Simulation summary

hydrogen-passivated Si(100)-2×1 surface with one H bonded to each dimer Si atom, reaction Si-H* + GaEt3 → Si-GaEt2* + C2H6 (ligand exchange on a hydrogen-ended surface), A_cell = 1.18 nm² by r²SCAN+rVV10 (remark: its k-points omit Γ, so the gap may be too wide) -> highest occupied level of the slab relative to the vacuum level before the reaction -5.25 eV, slab LUMO energy relative to vacuum before the reaction step -3.56 eV, post-reaction HOMO level of the slab relative to E_vac (any gaseous by-product removed) -4.95 eV
hydroxylated α-cristobalite SiO₂(101) (4.9 OH/nm², single silanols), etch step (*O)3SiF + CHF3(g) → (*O)2SiF2 + *OCHF2 (CHF3 breaking the Si-O back bond), A_cell = 1.63 nm² by r²SCAN+rVV10 -> highest occupied level of the slab relative to the vacuum level before reaction -8.21 eV, lowest unoccupied level of the slab relative to the vacuum level before reaction -1.53 eV, outward dipole moment of the cell at the TS relative to the unreacted surface 0.34 e Å
β-Si₃N₄(0001) surface with 6.0 NH₂ groups and 6.0 NH groups per nm², etch step (*N)2(*NH)Si(OH) + HF(g) → (*N)2SiF(OH)···*NH2 (HF adding across the Si-N back bond (to *NH)), A_cell = 1.50 nm² by r²SCAN+rVV10 -> highest occupied level of the slab relative to the vacuum level before reaction -4.49 eV, lowest unoccupied level of the slab relative to the vacuum level before reaction -0.58 eV, outward supercell dipole with surface-bound products minus that of the starting surface 0.08 e Å
HfO₂ (amorphous, bare surface), reaction Hf(NMe2)4 → Hf(NMe2)3* + NMe2* (dissociative adsorption), A_cell = 1.19 nm² by r²SCAN+rVV10 (remark: one patch of a glass that a learned potential made) -> highest occupied level of the slab relative to the vacuum level before the reaction -7.09 eV, slab LUMO energy relative to vacuum before the reaction step -2.84 eV, change in the cell's outward dipole (with the products adsorbed, from the surface before the step) 0.95 e Å
hydroxylated α-Al₂O₃(0001) with 15.3 bridging OH/nm², after substitution of 0.7 OH/nm² by Cl, 1.37 nm² slab cell by r²SCAN+rVV10 -> E_VBM − E_vac of the slab -6.13 eV, absolute conduction band edge energy of the slab (vacuum scale) -0.77 eV